compound & symmetry & system & theory & remark & result \\
\hline
GeSi3 & I-42d & +3% uniaxial strain along [100], other dimensions held & r2SCAN & - & energy relative to the unstrained structure 9.021 meV atom⁻¹; uniaxial stress (tension positive) 4.596 GPa \\
ZrNbC2 & R-3m, rhombohedral & - & HSE06 & doubtful: it includes the strain energy of another functional's geometry & formation energy from the elements -0.88 eV per atom \\
half-Heusler TiPtGe & F-43m, cubic & +2% strain applied along the [001] axis & WC & without LO-TO splitting & maximum zone-center phonon frequency (no LO-TO splitting) 246 cm⁻¹ \\
CoPtCu10 & C2/m, monoclinic & - & PBEsol & - & mixing energy relative to PtCu5 and CoCu5 in the Cmmm structure 8.273 meV atom⁻¹; isotropic Poisson ratio (VRH) 0.344; polycrystalline P-wave velocity 4.996 km/s; polycrystalline transverse sound velocity 2.438 km/s; ΘD (elastic) 360.0 K \\
TiMo7 & Cmmm, orthorhombic & - & PET-OMAD-S (machine-learned potential) & - & isotropic shear modulus μ (Hill approximation) 82.38 GPa; Young's modulus E in the Hill approximation 221.6 GPa; isotropic Poisson ratio (VRH) 0.345; polycrystalline P-wave velocity 5.968 km/s; polycrystalline transverse sound velocity 2.902 km/s; ΘD (elastic) 391.3 K \\
Rh2AgIn & P4/mmm & - & r2SCAN+SOC & - & calculated energy gap 0.00 eV \\
MgAu3 & I4/mmm, tetragonal & lattice fixed to that of TiAu3 & HISS & - & calculated energy gap 0.00 eV \\
Bi3SbO4F4 & Cm & - & LDA & - & average volume per atom 14.1 A^3/atom \\
Ruddlesden-Popper Sr2TiO4 & I4/mmm, tetragonal & [110]–[001] shear strain: +1.2% & HSE06 & - & calculated lowest direct bandgap 3.679 eV \\
W2TaMo3 & P4mm, tetragonal & lattice fixed to that of Ti2TaMo3 & TM & - & density of states within about 0.2 eV of the Fermi energy 0.485 states/eV per atom \\
W2Ge & P-3m1, trigonal & - & RPA@r2SCAN & - & formation energy from the elements 0.32 eV per atom \\
Hf2CN4 & P-3m1, trigonal & - & PBEsol & - & bulk elastic modulus 177 GPa \\
ordered La3PSe1.5S0.5 & C2, monoclinic & - & PET-OMAD-S (machine-learned potential) & - & bulk elastic modulus 74 GPa \\
InB3N4 & P-43m, cubic & +2% biaxial strain parallel to (111) & PBEsol on HSE06 bands + SOC & - & mean mobility of electrons over crystal directions at room temperature 49.52 cm2/V·s; directionally averaged electron mobility in the plane of the applied strain at room temperature 46.32 cm2/V·s; mobility of electrons along the normal to the strained plane at room temperature 55.91 cm2/V·s \\
Ir3Zn & P-6m2, hexagonal & - & HSE12 & - & density of states within about 0.2 eV of the Fermi energy 0.610 states/eV per atom; average Fermi velocity 5.175 10⁵ m/s \\
NbAl & Cm, monoclinic & - & PBEsol+DMFT & - & largest long-lived d-shell local moment in the paramagnetic state 0.117 Bohr magnetons; largest instantaneous d-shell magnetic moment 1.753 Bohr magnetons; quasiparticle mass enhancement 1.110 \\
Li2AuAs & P63/mmc, hexagonal & - & vdW-DF3-opt1 & - & density of states within about 0.2 eV of the Fermi energy 0.071 states/eV per atom \\
Cu3Al3SeS5 & P31m & - & PBEsol & - & polycrystalline transverse sound velocity 2.546 km/s; ΘD (elastic) 321.5 K \\
BiSnSbTe4 & R3m & - & rVV10 & - & formation energy from the elements -0.21 eV per atom \\
ordered BeSe0.4Te0.6 & I-4m2, tetragonal & - & PET-OMAD-S (machine-learned potential) & - & average volume per atom 20.0 A^3/atom \\
TaVWSi6 & Fmm2, orthorhombic & - & PET-MAD-S 1.6 (machine-learned potential) & - & average volume per atom 13.4 A^3/atom \\
ordered ScTe0.5Se1.5 & P1, triclinic & -4.5% equibiaxial strain in (010), other strain components zero & LDA & - & energy relative to the unstrained structure 39.62 meV atom⁻¹; average in-plane stress (tensile positive) -6.522 GPa \\
Ba2NbS2Se2 & I4/mmm, tetragonal & - & rMS-RPBEl & - & formation energy from the elements -1.58 eV per atom \\
Sn2PbSi & P3m1, trigonal & 3 GPa & r2SCAN & - & unit cell dimension a 4.398 angstrom; c-axis length 14.66 angstrom; ρ_calc 6.394 g/cc; average nearest-neighbor distance 2.637 angstrom; shortest bond length from Pb to its first coordination sphere 2.680 angstrom; maximum distance from Pb to its first-shell neighbors 2.849 angstrom \\